Computed values

formula & space group & system & method & result \\
\hline
Mg3Zr4 & P63/m, No. 176 & (0001) surface plane, 9.9 Å thick & DFT (PBEsol) & near-Fermi-level density of states (DOS, window half-width ≈ 0.2 eV) 1.066 states/eV per atom \\
VTe2H & R3m & sheet, 2 layers & HISS & calculated band gap 1.6 eV \\
1T-vanadium disulfide & P-3m1, No. 164 & - & r2SCAN+D3(BJ) & near-Fermi-level density of states (DOS, window half-width ≈ 0.4 eV) 0.521 states/eV per atom; spin polarisation in the vicinity of the Fermi level 68.91 %; largest atomic spin magnetic moment 1.090 μ_B \\
Sn3Ge3Si2 & Pmm2, No. 25 & Tl atom occupying a Sn lattice site (next to 4 Si), substitution level 1/12 & r2SCAN+rVV10 & energy of substitution 0.9 eV \\
strontium hexafluorotitanate (SrTiF6) & R-3m, No. 166 & (11-20) surface plane, 14.3 Å thick & hybrid DFT (HSE06) & CBM depth below vacuum 4.1 eV \\
FrPbCO3F & P-6m2, No. 187 & (11-20) surface plane, 13.5 Å thick & MS-B86bl & CBM depth below vacuum 1.6 eV \\
Ba3Ta2TiO9 & P-3m1 & - & SevenNet-l3i5 (machine-learned potential) & C44 79.20 GPa; Poisson's ratio νH in the Hill approximation 0.281; vL (polycrystal) 5.752 km/s; S-wave velocity of the polycrystalline material 3.174 km/s; ΘD (elastic) 437.9 K \\
Pt3NiAl5 & P3m1, No. 156 & Fe atom occupying an Al lattice site (site 4 of 5), substitution level 1/20 & DFT (PBEsol) & a 4.136 Å; unit-cell edge length c 10.06 Å; avg. dopant–NN distance (10 neighbors) 2.747 Å; per-atom volume change ΔV/V0 -0.358 % \\